| Formula | Symmetry | Method | Result |
|---|---|---|---|
| orthorhombic Zr4Ru3Pd | Pmmm, orthorhombic | r2SCAN | plasma frequency ωp 4.64 eV; Fermi velocity vF (rms) 4.82 ×10⁵ m/s; product of electrical resistivity ρ and carrier mean free path λ 11.8 ×10⁻¹⁶ Ω m²; ħω_p,min 4.06 eV; ħω_p (max) 5.12 eV; resistivity–mean free path product along the best axis 9.82 ×10⁻¹⁶ Ω m² |
| tetragonal Ca2NiCoN2 | P4_2/mnm, tetragonal | r2SCAN | plasma frequency ωp 2.73 eV; Fermi velocity vF (rms) 4.25 ×10⁵ m/s; product of electrical resistivity ρ and carrier mean free path λ 28.3 ×10⁻¹⁶ Ω m²; ħω_p,min 0.60 eV; ħω_p (max) 3.31 eV; resistivity–mean free path product along the best axis 19.2 ×10⁻¹⁶ Ω m² |
| monoclinic Ba6InN | C2/m, monoclinic | r2SCAN+rVV10 | plasma frequency ωp 1.29 eV; Fermi velocity vF (rms) 2.21 ×10⁵ m/s; product of electrical resistivity ρ and carrier mean free path λ 71.9 ×10⁻¹⁶ Ω m²; ħω_p,min 1.04 eV; ħω_p (max) 1.47 eV; resistivity–mean free path product along the best axis 54.7 ×10⁻¹⁶ Ω m² |
| SrPt4Bi | F-43m | r2SCAN | plasma frequency ωp 3.07 eV; Fermi velocity vF (rms) 2.81 ×10⁵ m/s; product of electrical resistivity ρ and carrier mean free path λ 17.0 ×10⁻¹⁶ Ω m² |
| Mg4Cu2Zn | R-3m | r2SCAN | plasma frequency ωp 6.75 eV; Fermi velocity vF (rms) 10.4 ×10⁵ m/s; product of electrical resistivity ρ and carrier mean free path λ 11.7 ×10⁻¹⁶ Ω m²; ħω_p,min 6.28 eV; ħω_p (max) 6.98 eV; resistivity–mean free path product along the best axis 11.1 ×10⁻¹⁶ Ω m² |
| orthorhombic ScCoGe2 | Pbam, orthorhombic | r2SCAN | plasma frequency ωp 1.39 eV; Fermi velocity vF (rms) 1.78 ×10⁵ m/s; product of electrical resistivity ρ and carrier mean free path λ 49.0 ×10⁻¹⁶ Ω m²; ħω_p,min 1.18 eV; ħω_p (max) 1.59 eV; resistivity–mean free path product along the best axis 38.6 ×10⁻¹⁶ Ω m² |
| monoclinic Sc2Rh3O8 | C2/m, monoclinic | r2SCAN | plasma frequency ωp 0.85 eV; Fermi velocity vF (rms) 1.06 ×10⁵ m/s; product of electrical resistivity ρ and carrier mean free path λ 78.9 ×10⁻¹⁶ Ω m²; ħω_p,min 0.55 eV; ħω_p (max) 1.05 eV; resistivity–mean free path product along the best axis 59.8 ×10⁻¹⁶ Ω m² |
| cubic Ba4YBi3O12 | Im-3m, cubic | r2SCAN | plasma frequency ωp 1.78 eV; Fermi velocity vF (rms) 3.25 ×10⁵ m/s; product of electrical resistivity ρ and carrier mean free path λ 53.5 ×10⁻¹⁶ Ω m² |
| tetragonal Mg3Rh5P2 | P4/mbm, tetragonal | r2SCAN | plasma frequency ωp 3.79 eV; Fermi velocity vF (rms) 5.42 ×10⁵ m/s; product of electrical resistivity ρ and carrier mean free path λ 20.1 ×10⁻¹⁶ Ω m²; ħω_p,min 2.11 eV; ħω_p (max) 5.85 eV; resistivity–mean free path product along the best axis 8.99 ×10⁻¹⁶ Ω m² |
| orthorhombic LaFe5P3 | Cmcm, orthorhombic | r2SCAN | plasma frequency ωp 2.48 eV; Fermi velocity vF (rms) 2.54 ×10⁵ m/s; product of electrical resistivity ρ and carrier mean free path λ 23.9 ×10⁻¹⁶ Ω m²; ħω_p,min 1.68 eV; ħω_p (max) 3.33 eV; resistivity–mean free path product along the best axis 15.7 ×10⁻¹⁶ Ω m² |
| orthorhombic Ca2AgAu | Pmc2_1, orthorhombic | r2SCAN | plasma frequency ωp 4.16 eV; Fermi velocity vF (rms) 5.91 ×10⁵ m/s; product of electrical resistivity ρ and carrier mean free path λ 17.9 ×10⁻¹⁶ Ω m²; ħω_p,min 3.50 eV; ħω_p (max) 4.57 eV; resistivity–mean free path product along the best axis 14.8 ×10⁻¹⁶ Ω m² |
| rhombohedral Rb3U3SnSe8 | R-3m, rhombohedral | r2SCAN+rVV10 | plasma frequency ωp 1.18 eV; Fermi velocity vF (rms) 2.39 ×10⁵ m/s; product of electrical resistivity ρ and carrier mean free path λ 87.8 ×10⁻¹⁶ Ω m²; ħω_p,min 0.03 eV; ħω_p (max) 1.45 eV; resistivity–mean free path product along the best axis 58.6 ×10⁻¹⁶ Ω m² |